Al3P2As (space group Pmm2); GFN1-xTB (tight binding); K0 70 GPa